{"formula": "Ga8BiAs7", "sg": "F-43m", "xc": "r2SCAN+rVV10", "remark": "with spin-orbit coupling", "energy relative to the most stable decomposition products [meV/atom]": 41}
{"formula": "Al4SnO7", "sg": "Pmn21", "xc": "r2SCAN meta-GGA", "remark": "with spin-orbit coupling", "energy relative to the most stable decomposition products [meV/atom]": 111}
{"formula": "Zr2TiC2", "sg": "C2/m", "xc": "r2SCAN meta-GGA", "energy relative to the most stable decomposition products [meV/atom]": 43, "cohesive energy E_c [eV/atom]": 7.11, "N(E_F) [per eV per atom]": 0.42}
{"formula": "CaMoO3", "sg": "Pnma", "xc": "r2SCAN+U", "energy relative to the most stable decomposition products [meV/atom]": -17}
{"formula": "Nd3Cu3Bi4", "sg": "I-43d", "xc": "r2SCAN meta-GGA", "remark": "with spin-orbit coupling", "energy relative to the most stable decomposition products [meV/atom]": 60}